Simulation summary

Fe at an interstitial site (Fe_i) in wurtzite aluminium nitride (charge +1, 3 unpaired electrons) was studied in PBEsol (partly with r2SCAN force constants) + T-matrix (remark: not checked against measurements; the defect's scattering is probably a little low; a charged defect's resonance can depend on the cell's size; leaves out scattering by the defect's spin or reorientation), where its lowest resonant phonon-scattering frequency (sharp or broad, from the scattering phase shifts) equals 4.7 THz.
Within PBEsol (partly with r2SCAN force constants) + T-matrix, Fe at an interstitial site (Fe_i) in beta-gallium sesquioxide (charge +1, 3 unpaired electrons) (remark: not checked against measurements; the defect's scattering is probably a little low; a charged defect's resonance can depend on the cell's size; leaves out scattering by the defect's spin or reorientation; rough, as an atom is too loosely held to be harmonic) is found to have a lowest resonant phonon-scattering frequency (sharp or broad, from the scattering phase shifts) of 1.1 THz.
Cr on C's site in 4H-SiC (space group P63mc) (4H polytype, quasi-cubic (k) C site, neutral, 2 unpaired electrons, Cr relaxed off the site, like an interstitial beside a vacancy) was studied in HSE06 (partly with r2SCAN force constants) + T-matrix (remark: not checked against measurements; leaves out scattering by the defect's spin or reorientation; from a small supercell, whose images affect the defect strongly), where its lowest resonant phonon-scattering frequency (sharp or broad, from the scattering phase shifts) equals 5.2 THz.
Within r2SCAN + T-matrix, Bi at the Si position (Bi_Si) in zinc-blende GeSi (ordered model, charge +1) (remark: not checked against measurements; the real, disordered material conducts heat much less well) is found to have a lowest resonant phonon-scattering frequency (sharp or broad, from the scattering phase shifts) of 1.8 THz.